Simulation summary

MeSO3H adsorbed on hydroxylated anatase TiO2(001), with 4.7 terminal OH per nm², coverage 0.78 per nm², reacted: split into CH3SO3 (on Ti) and H (on O), 1 O-H bond opened by HSE06-D3//r²SCAN+rVV10 (remark: not checked against measurements; the real surface's reconstruction is left out; other products may be lower) => reactive adsorption energy from the gas (negative if exothermic) -1.54 eV
SiH2Cl2 adsorbed on bare θ-TaN(0001), ending in Ta, coverage 1.12 per nm², reacted: split into SiH2 (on Ta) and 2 × Cl (on Ta), 2 Si-Cl bonds opened by r²SCAN+rVV10 (remark: this method missed its lab check; the surface is metastable, as it has a lower form; other products may be lower) => reactive adsorption energy from the gas (negative if exothermic) -6.48 eV